According to r²SCAN+rVV10 on rev-vdW-DF2 geometries, an ordered monolayer of the phosphonic acid C4H11O3P (R-PO(OH)2 → RPO3H* + ½ H2, R = butyl) on pristine (111) facet of Al (packing density 4.84 molecules/nm², 1 per supercell) (remark: not checked against measurements) has a work function of the surface without the monolayer of 4.21 eV.
According to BEEF-vdW on rev-vdW-DF2 geometries, an ordered monolayer of the thiol C11H25NS (R-SH → RS* + ½ H2, R = 11-aminoundecyl) on pristine (111) facet of Ag (packing density 5.56 molecules/nm², 2 per supercell) (remark: not checked against measurements) has a work function of the surface without the monolayer of 4.65 eV.
According to r²SCAN+rVV10 on rev-vdW-DF2 geometries, an ordered monolayer of the thiol C8H18S (R-SH → RS* + ½ H2, R = octyl) on pristine (110) facet of Cu (packing density 3.72 molecules/nm², 1 per supercell) (remark: not checked against measurements) has a work function of the surface without the monolayer of 4.55 eV.
According to r²SCAN+rVV10 on rev-vdW-DF2 geometries, an ordered monolayer of the phosphonic acid C6H6F9O3P (R-PO(OH)2 → RPO3H* + ½ H2, R = 1H,1H,2H,2H-perfluorohexyl) on pristine (111) facet of Ir (packing density 2.24 molecules/nm², 1 per supercell) (remark: not checked against measurements) has a work function of the surface without the monolayer of 5.64 eV.